DFT results

We ran r2SCAN+rVV10 on a-Al-P-O (cation ratio Al:P = 78:22) (remark: a learned potential made the glass) and found that its mean Born charge of Al is 2.77 e, its mean Born charge of O is -1.70 e and its mean Born charge of P is 3.53 e.
When amorphous Sb34Ge17Se49 is calculated with r2SCAN+rVV10 (remark: a learned potential made the glass), the mean Born charge of Ge is 2.10 e, the mean Born charge of Sb is 2.06 e and the mean Born charge of Se is -2.21 e.
When amorphous bismuth niobium oxide (Bi0.66Nb0.34O1.84) is calculated with r2SCAN+rVV10 (remark: a learned potential made the glass), the mean Born charge of Bi is 4.25 e, the mean Born charge of Nb is 5.75 e and the mean Born charge of O is -2.58 e.
When amorphous Sn64Ga20Si16 oxide is calculated with r2SCAN+rVV10 (remark: a learned potential made the glass), the mean Born charge of Ga is 3.06 e, the mean Born charge of O is -1.97 e, the mean Born charge of Si is 3.38 e and the mean Born charge of Sn is 4.04 e.
We ran r2SCAN+rVV10 on amorphous Ge46S40Te14 (remark: a learned potential made the glass) and found that its mean Born charge of Ge is 2.28 e, its mean Born charge of S is -2.16 e and its mean Born charge of Te is -1.39 e.
When amorphous Si oxynitride with 75% N is calculated with r2SCAN+rVV10 (remark: a learned potential made the glass), the mean Born charge of N is -2.33 e, the mean Born charge of O is -1.97 e and the mean Born charge of Si is 3.26 e.
We ran r2SCAN+rVV10 on amorphous zinc gallium silicon tin oxide (Zn0.4Ga0.24Si0.21Sn0.15O1.48) (remark: a learned potential made the glass) and found that its mean Born charge of Ga is 2.90 e, its mean Born charge of O is -1.90 e, its mean Born charge of Si is 3.26 e, its mean Born charge of Sn is 3.86 e and its mean Born charge of Zn is 2.13 e.
We ran r2SCAN+rVV10 on amorphous Hf40Zr40Ba20 oxide (remark: a learned potential made the glass) and found that its mean Born charge of Ba is 2.85 e, its mean Born charge of Hf is 4.82 e, its mean Born charge of O is -2.46 e and its mean Born charge of Zr is 4.87 e.